Simulation summary

- SrMgPdSi2 (F222): LDA density of states within about 0.4 eV of the Fermi level 0.361 states/eV per atom
- Ti2SnPtSe8 (P2/m): optB86b-vdW density of states within about 0.4 eV of the Fermi level 0.384 states/eV per atom
- ordered Hf0.75Zr0.25C (Pm-3m): r²SCAN+rVV10 density of states within about 0.4 eV of the Fermi level 0.124 states/eV per atom
- Al4AsS3 (I4/mmm): r²SCAN density of states within about 0.4 eV of the Fermi level 0.302 states/eV per atom, highest zone-centre vibration of the computed cell 277.5 cm⁻¹